First-principles data

- Hf3FeCo2 in P-3m1, trigonal, +6.75% shear deformation between [11-20] and [1-100]: MACE-MPA-0 (machine-learned potential) E_strain 13.90 meV/atom, shear stress τ 4.214 GPa